AlN (aluminum nitride), B–S complex (BAl–SN), charge 0, spin 1/2, about Cs symmetry, nucleus: Al with 4 N at 1.90 to 1.93 Å, 3.12 Å from the atom with the most spin, mean of 2 alike by PBEsol on HSE06 geometries (remark: this charge is never the stable one; the isotropic part lacks core polarization) → a_iso(²⁷Al) 30.1 MHz, ²⁷Al anisotropic hyperfine constant b (A∥ = a + 2b) 1.66 MHz